Calculated properties

Nd6C5O6 (P-1) was studied in r2SCAN meta-GGA, where its formation energy from the elements equals -2.15 eV/atom.
Fe8AuAl intermetallic (P4/mmm, no. 123) was studied in r2SCAN meta-GGA, where its formation energy from the elements equals -0.06 eV/atom.
Within r2SCANh, cadmium beryllium indium sulfide (Cd15Be4InS20) (P1, no. 1) is found to have a formation energy from the elements of -0.87 eV/atom.
Within r2SCAN meta-GGA, hafnium gold nitride (Hf11Au6N6) (Pmmn, no. 59) is found to have a formation energy from the elements of -1.27 eV/atom.
barium scandium selenide (BaSc2Se4) (Pmmn, no. 59) was studied in r2SCAN meta-GGA, where its formation energy from the elements equals -2.12 eV/atom.
Within r2SCAN meta-GGA, BaCu2GeSe2S2 (P3_121, no. 152) is found to have a formation energy from the elements of -0.91 eV/atom.
CsNbWO5F2 (P2_1, no. 4) was studied in r2SCAN+rVV10, where its formation energy from the elements equals -2.83 eV/atom.
TiVSbO6 (P42nm) was studied in r2SCAN+U, where its formation energy from the elements equals -2.49 eV/atom.
Bi2TeO6 (P212121) was studied in r2SCAN meta-GGA, where its formation energy from the elements equals -1.26 eV/atom.
Ti2AuGa5 intermetallic (P4/mmm, no. 123) was studied in r2SCAN meta-GGA, where its formation energy from the elements equals -0.39 eV/atom.
La3Rh2O7 (Cmc21) was studied in r2SCAN meta-GGA, where its formation energy from the elements equals -2.58 eV/atom.
Within r2SCAN meta-GGA, VBO4 (P2_1, no. 4) is found to have a formation energy from the elements of -2.49 eV/atom.